Compound & Space group & Method & Result \\
\hline
KInH2 & Cmcm & MACE-MPA-0 (machine-learned potential) & Hill shear modulus 8.58 GPa; Hill-averaged Young's modulus 22.04 GPa; frequency of the highest optical mode at Γ in the computed cell 1354 cm-1; Poisson's ratio (Voigt–Reuss–Hill average) 0.285; longitudinal acoustic velocity (polycrystalline average) 3.146 km/s; transverse elastic wave velocity in the polycrystal 1.725 km/s \\
Li2RbAs & R-3m, #166 & vdW-DF2 & Hill shear modulus 12.96 GPa; Hill-averaged Young's modulus 31.81 GPa; stiffness matrix element C11 64.18 GPa; stiffness matrix element C12 10.76 GPa; stiffness matrix element C13 0.52 GPa \\
TaPtGa & F-43m & vdW-DF3-opt1 & Hill shear modulus 71.04 GPa; Hill-averaged Young's modulus 189.4 GPa; stiffness matrix element C11 250.9 GPa; stiffness matrix element C12 157.6 GPa; stiffness matrix element C44 94.17 GPa \\
MgPbHg$_{2}$S$_{4}$ & #121 & PET-OMAD-S (machine-learned potential) & Hill shear modulus 6.98 GPa; Hill-averaged Young's modulus 20.05 GPa; stiffness matrix element C11 63.25 GPa; stiffness matrix element C12 51.40 GPa; stiffness matrix element C13 46.09 GPa; stiffness matrix element C33 55.41 GPa \\
In2BP3 & I-4m2 & SOGGA & Hill shear modulus 38.76 GPa; Hill-averaged Young's modulus 101.4 GPa; stiffness matrix element C11 143.9 GPa; stiffness matrix element C12 41.83 GPa; stiffness matrix element C13 68.25 GPa; stiffness matrix element C33 157.6 GPa \\
Pb$_{3}$SnTe$_{4}$ & #166 & PBEsol & Hill shear modulus 28.28 GPa; Hill-averaged Young's modulus 70.24 GPa; stiffness matrix element C11 81.62 GPa; stiffness matrix element C12 19.19 GPa; stiffness matrix element C13 35.02 GPa \\
ZnAl2SeTe3 & P1 & PBEsol & Hill shear modulus 21.52 GPa; Hill-averaged Young's modulus 53.76 GPa; Poisson's ratio (Voigt–Reuss–Hill average) 0.249; longitudinal acoustic velocity (polycrystalline average) 3.637 km/s; transverse elastic wave velocity in the polycrystal 2.103 km/s \\
KRbSnCl$_{6}$ & #156 & LDA & Hill shear modulus 5.72 GPa; Hill-averaged Young's modulus 15.70 GPa; frequency of the highest optical mode at Γ in the computed cell 304.5 cm-1; Poisson's ratio (Voigt–Reuss–Hill average) 0.371 \\
In$_{2}$Al$_{2}$AsP$_{3}$ & #115 & PBEsol & Hill shear modulus 36.94 GPa; Hill-averaged Young's modulus 94.80 GPa; stiffness matrix element C11 130.4 GPa; stiffness matrix element C12 32.47 GPa; stiffness matrix element C13 56.50 GPa \\
SrCaAuAs & #216 & PET-OMAD-S (machine-learned potential) & Hill shear modulus 26.20 GPa; Hill-averaged Young's modulus 66.77 GPa; stiffness matrix element C11 105.1 GPa; stiffness matrix element C12 21.31 GPa; stiffness matrix element C44 18.95 GPa; Poisson's ratio (Voigt–Reuss–Hill average) 0.274 \\
AlAsO4 & I-4 & PBEsol & Hill shear modulus 17.66 GPa; Hill-averaged Young's modulus 41.64 GPa; stiffness matrix element C11 55.03 GPa; stiffness matrix element C12 -11.48 GPa; stiffness matrix element C13 16.68 GPa \\
WRh & #129 & PET-OMAD-S (machine-learned potential) & Hill shear modulus 85.56 GPa; Hill-averaged Young's modulus 233.6 GPa; stiffness matrix element C11 359.8 GPa; stiffness matrix element C12 306.7 GPa; stiffness matrix element C13 227.6 GPa; stiffness matrix element C33 368.4 GPa \\